Task: estimate the DFT (r2SCAN) result for AuCaAs in P6_3/mmc.
Answer: total magnetic moment per atom 0.00 μB/atom

Q: What does hybrid DFT (HSE06) give for VTi2O5 in Cc?
A: The largest atomic magnetic moment is 1.96 μ_B, the Js is 0.00 T and the energy of the lowest non-ferromagnetic order relative to the ferromagnetic state is -32 meV per magnetic atom.

Task: estimate the DFT (r2SCAN) result for TiCu2K2Te4 in P4_2/mcm.
Answer: K0 26 GPa

Task: estimate the r²SCAN+rVV10 result for InGa3S6 in Pc.
Answer: mass density 3.82 g cm⁻³, formation energy ΔEcp relative to the most competing phases 20 meV per atom and cohesive energy Ec 3.81 eV per atom

Q: What does DFT (r2SCAN) give for CoCe2Se4 in Pc?
A: The largest atomic magnetic moment is 2.29 μ_B, the Js is 0.00 T and the energy of the lowest non-ferromagnetic order relative to the ferromagnetic state is -13 meV per magnetic atom.

Q: What does DFT (r2SCAN) give for Y2Sr3P4 in C2/m?
A: The mass density is 3.75 g cm⁻³, the formation energy ΔEcp relative to the most competing phases is 52 meV per atom, the cohesive energy Ec is 4.50 eV per atom and the DOS(EF) is 0.04 per eV per atom.

Q: What does DFT (r2SCAN) give for the (211) surface of Ti4Mn3Fe in Im-3m?
A: The surface formation energy is 2.08 J/m2.

Q: What does r²SCAN+rVV10 give for BiPd3 in Pm-3m?
A: The mass density is 12.91 g cm⁻³, the cohesive energy Ec is 4.20 eV per atom and the DOS(EF) is 0.958 per eV per atom.

Q: What does DFT (r2SCAN) give for Fe4LiN4 in P-4?
A: The mass density is 5.13 g cm⁻³, the formation energy ΔEcp relative to the most competing phases is 86 meV per atom, the cohesive energy Ec is 4.53 eV per atom and the DOS(EF) is 0.56 per eV per atom.

Q: What does r²SCAN+U give for VY2O5 in C2/c?
A: The mass density is 4.57 g cm⁻³ and the formation energy ΔEcp relative to the most competing phases is 68 meV per atom.

Task: estimate the DFT (r2SCAN) result for Ge3WN6 in P1.
Answer: calculated bandgap energy 2.16 eV

Task: estimate the DFT (r2SCAN) result for MgCuO2 in C2/m.
Answer: total magnetic moment per atom 0.00 μB/atom

Task: estimate the DFT (r2SCAN) result for V3PdAu2 in Pmmn (remark: the magnetic order is undecided).
Answer: total magnetic moment per atom 0.00 μB/atom

Task: estimate the DFT (r2SCAN) result for MgSrOS in Cmcm.
Answer: total magnetic moment per atom 0.00 μB/atom

Task: estimate the DFT (r2SCAN) result for Sn2PtNb2Zr3 in I4/m.
Answer: modulus of rigidity 54 GPa and Young's modulus 144 GPa

Q: What does r²SCAN+U give for MnCoZn2O4 in P3m1?
A: The modulus of rigidity is 35 GPa and the Young's modulus is 97 GPa.

Q: What does r²SCAN+rVV10 give for IrSbTe4 in P1?
A: The formation energy per atom is -0.10 eV per atom.

Q: What does r²SCAN+rVV10 give for Hg2AuRh3Y2 in Pm?
A: The volume is 18.2 Å3/atom.

Task: estimate the r²SCAN+rVV10 result for SnNiSb2S6 in P2_1/c.
Answer: mass density 4.86 g cm⁻³ and cohesive energy Ec 3.62 eV per atom

Task: estimate the DFT (r2SCAN) result for NaBiO2 in C2/c.
Answer: formation energy per atom -1.49 eV per atom

Task: estimate the DFT (r2SCAN) result for Co5Mo6Si7 in Ama2.
Answer: mass density 8.13 g cm⁻³, formation energy ΔEcp relative to the most competing phases 26 meV per atom, cohesive energy Ec 5.41 eV per atom and DOS(EF) 0.44 per eV per atom

Task: estimate the DFT (r2SCAN) result for the (100) Sn4Pd4Fe3Ti4 surface in P-43m.
Answer: surface formation energy 1.57 J/m2

Q: What does DFT (r2SCAN) give for SiO2 in Pnma?
A: The total magnetic moment per atom is 0.00 μB/atom.

Q: What does r²SCAN+rVV10 give for AgRuO5P in Pmc2_1?
A: The total magnetic moment per atom is 0.00 μB/atom.